Simulation summary

| Compound | System | Method | Remark | Thermodynamic energy threshold E_thr at 0 K [eV] |
|---|---|---|---|---|
| dissociative electron ionisation of an isolated WF3Cl3 molecule into WF2Cl3⁺, atomic fluorine and 2 outgoing electrons | - | ωB97M-V//ωB97X-D3(BJ) | not checked against measurements | 12.74 |
| Cl-loss channel forming RuBr2⁻ in DEA to gaseous RuClBr2 | - | PBE0-D3(BJ)//ωB97X-D3(BJ) | not checked against measurements | -0.06 |
| F-loss channel forming CH3⁻ in DEA to gaseous CH3F | - | CCSD(T)//ωB97X-D3(BJ) | not checked against measurements | 4.62 |
| gas-phase dissociative electron attachment e⁻ + Rh(thd)(CO)2 → Rh(thd)(CO)⁻ + CO | thd: 2,2,6,6-tetramethyl-3,5-heptanedionato | ωB97M-V//ωB97X-D3(BJ) | not checked against measurements | 0.51 |